Calculated properties

Ni31Si12(01-12) [P321, #150], spin-paired calculation by DFT-PBEsol => surface energy γ 2.4 J/m²
Ti4VGe3(11-22) [P-31m, #162] by DFT-r2SCAN => surface energy γ 1.9 J/m²
NaNd3MnTi3O12 [P1], (010) surface by DFT-r2SCAN (remark: may be polar) => surface energy γ 1.4 J/m²
Ag3AsSe4(101) [Pmn21, #31] by r²SCAN+rVV10 => surface energy γ 0.4 J/m²